When the Nb-Pd-Al compound Nb2PdAl3 (P6_3/mmc) is calculated with PBEsol, the phonon-limited resistivity at 300 K along the best direction is 8.00 μΩ cm, the ratio of the highest to the lowest resistivity by direction is 4.35, the phonon-limited resistivity at 77 K by Ziman's formula is 1.99 μΩ cm, the rise of the phonon-limited resistivity with temperature at 300 K is 0.384 % per K, the Drude lifetime of the electrons at 300 K is 35.2 fs and the plasma energy in PBEsol is 2.91 eV.
When vanadium carbide (V2C) (P-3m1) is calculated with PBEsol, the phonon-limited resistivity at 300 K along the best direction is 27.22 μΩ cm, the ratio of the highest to the lowest resistivity by direction is 1.13, the phonon-limited resistivity at 77 K by Ziman's formula is 2.80 μΩ cm, the rise of the phonon-limited resistivity with temperature at 300 K is 0.425 % per K, the Drude lifetime of the electrons at 300 K is 25.8 fs and the plasma energy in PBEsol is 2.54 eV.
When scandium niobium carbide (ScNb4C4) (I4/m) is calculated with r2SCAN, the phonon-limited resistivity at 300 K along the best direction is 9.13 μΩ cm.
We ran PBEsol on holmium cobalt germanide (HoCo2Ge2) (I4/mmm) and found that its phonon-limited resistivity at 300 K along the best direction is 11.37 μΩ cm, its ratio of the highest to the lowest resistivity by direction is 2.09, its phonon-limited resistivity at 77 K by Ziman's formula is 2.76 μΩ cm, its rise of the phonon-limited resistivity with temperature at 300 K is 0.364 % per K, its Drude lifetime of the electrons at 300 K is 18.6 fs and its plasma energy in PBEsol is 3.88 eV.
When Sc3PbS (Pnma) is calculated with PBEsol, the phonon-limited resistivity at 300 K along the best direction is 145.72 μΩ cm, the ratio of the highest to the lowest resistivity by direction is 1.29, the phonon-limited resistivity at 77 K by Ziman's formula is 31.31 μΩ cm, the rise of the phonon-limited resistivity with temperature at 300 K is 0.357 % per K, the Drude lifetime of the electrons at 300 K is 7.3 fs and the plasma energy in PBEsol is 1.97 eV.
When the Cu-In compound Cu8In (I4/mmm) is calculated with r2SCAN, the phonon-limited resistivity at 300 K along the best direction is 3.19 μΩ cm.
We ran r2SCAN on yttrium silicide (Y3Si2) (P4/mbm) and found that its phonon-limited resistivity at 300 K along the best direction is 87.10 μΩ cm.
We ran r2SCAN on the Ti-Ni-Al compound Ti3Ni4Al2 (P-3m1) and found that its phonon-limited resistivity at 300 K along the best direction is 125.03 μΩ cm.
We ran r2SCAN on Zr2GeSi3 (Pmmn) and found that its phonon-limited resistivity at 300 K along the best direction is 13.74 μΩ cm.
We ran r2SCAN on NiPd3Si4 (P21/m) and found that its phonon-limited resistivity at 300 K along the best direction is 13.80 μΩ cm.
When Mo2C (P-31m) is calculated with r2SCAN, the phonon-limited resistivity at 300 K along the best direction is 48.16 μΩ cm.
When Sr2CaGe2N2 (P2_1/m) is calculated with r2SCAN, the phonon-limited resistivity at 300 K along the best direction is 11.01 μΩ cm.
When Nb2Cu (Fmmm) is calculated with r2SCAN, the phonon-limited resistivity at 300 K along the best direction is 14.32 μΩ cm.
We ran r2SCAN on cubic NbC and found that its phonon-limited resistivity at 300 K along the best direction is 23.32 μΩ cm.
We ran r2SCAN on the Mg-Ga compound Mg7Ga (Fm-3m) and found that its phonon-limited resistivity at 300 K along the best direction is 7.34 μΩ cm.
When hafnium carbide (Hf6C) (R-3) is calculated with PBEsol, the phonon-limited resistivity at 300 K along the best direction is 52.66 μΩ cm, the ratio of the highest to the lowest resistivity by direction is 2.13, the phonon-limited resistivity at 77 K by Ziman's formula is 15.03 μΩ cm, the rise of the phonon-limited resistivity with temperature at 300 K is 0.360 % per K, the Drude lifetime of the electrons at 300 K is 12.2 fs and the plasma energy in PBEsol is 2.22 eV.